First-principles data

At the r2SCAN+rVV10 level, a C atom (bonded to 3 H and O; C-O 1.43 Å; one of 3 alike) of intact adsorbed Ti(OMe)4 on OH-terminated m-HfO₂(-111) (terminal OH: 2.3 nm⁻², bridging OH: 2.3 nm⁻²) (surface coverage 0.76 nm⁻²) (remark: a bond of the surface opens) shows a carbon–hydrogen bond length of 1.09 Å and a height z (z = 0 at the top heavy atom of the adsorbate-free surface) of 1.5 Å.
At the r2SCAN+rVV10 level, a C atom (bonded to 3 H and Si; one of 3 alike) of intact adsorbed SiMe3(NMe2) on wurtzite ZnO(10-10) fluorinated to 11.9 F/nm² (surface coverage 0.75 nm⁻²) (remark: the surface is metastable, as it has a lower form; a bond of the surface opens) shows a carbon–hydrogen bond length of 1.09 Å, a carbon–silicon bond length of 1.86 Å and a height z (z = 0 at the top heavy atom of the adsorbate-free surface) of 2.4 Å.
At the r2SCAN+rVV10 level, a C atom (bonded to H and 2 C, and to Si of the surface; C-C 1.48 Å, C-surface Si 1.91 Å) of adsorbed MgCp2 (with a ligand detached from its metal) on clean β-Si₃N₄(0001) surface (surface coverage 0.67 nm⁻²) (remark: the surface is metastable, as it has a lower form; partly dissociated, with a bond stretched by over 18%; at best metastable, as a reacted form is lower) shows a carbon–hydrogen bond length of 1.11 Å and a height z (z = 0 at the top heavy atom of the adsorbate-free surface) of 1.6 Å.
At the r2SCAN+rVV10 level, a C atom (bonded to 3 H and O; C-O 1.44 Å; one of 2 alike) of intact adsorbed SiPh(OMe)3 on dried amorphous SiO₂ substrate with exposed, strained silicon sites and 1.4 × 10¹⁴ free OH groups per cm² (surface coverage 0.69 nm⁻²) (remark: one small patch, and a learned potential made the glass; the surface is metastable, as it has a lower form; at best metastable, as a reacted form is lower) shows a carbon–hydrogen bond length of 1.09 Å and a height z (z = 0 at the top heavy atom of the adsorbate-free surface) of -0.6 Å.
According to r2SCAN+rVV10, a C atom (in C5H9N2, which has no bond to the surface; bonded to H and 2 N) of reacted 1,3-dimethylimidazol-2-ylidene (turned into C5H9N2 (with H from the slab, with no bond to the surface)) on hydroxylated anatase TiO2(001), with 4.7 terminal OH per nm² (coverage 0.78 per nm²) (remark: the real surface's full reconstruction is left out; other products may be lower) has a carbon–hydrogen bond length of 1.08 Å, a carbon–nitrogen bond length of 1.33 Å and a height z (z = 0 at the top heavy atom of the adsorbate-free surface) of 1.8 Å.
According to r2SCAN+rVV10, a C atom (bonded to 3 H and C; one of 6 alike) of intact adsorbed SiH2(NHtBu)2 on pristine (-111) facet of m-ZrO₂ (surface coverage 0.75 nm⁻²) has a carbon–hydrogen bond length of 1.09 Å, a C-C bond distance of 1.53 Å and a height z (z = 0 at the top heavy atom of the adsorbate-free surface) of 2.6 Å.
At the r2SCAN+rVV10 level, a C atom (in C2H6In; bonded to 3 H and In; one of 2 alike) of reacted InMe3 (split into C2H6In (on O) and CH3 (on Al)) on bare non-crystalline Al₂O₃ (surface coverage 0.90 nm⁻²) (remark: one small patch, and a learned potential made the glass; other products may be lower) shows a carbon–hydrogen bond length of 1.09 Å, a carbon–indium bond length of 2.14 Å and a height z (z = 0 at the top heavy atom of the adsorbate-free surface) of 1.8 Å.
At the r2SCAN+rVV10 level, a C atom (in C2H6In; bonded to 3 H and In; one of 2 alike) of reacted InMe3 (split into C2H6In (on O) and CH3 (on Ge)) on germanium (100) surface (2×1) whose dimers each carry one hydrogen atom and one OH group, with all the groups on the same side of the row (surface coverage 0.78 nm⁻²) (remark: other products may be lower) shows a carbon–hydrogen bond length of 1.09 Å, a carbon–indium bond length of 2.14 Å and a height z (z = 0 at the top heavy atom of the adsorbate-free surface) of 1.5 Å.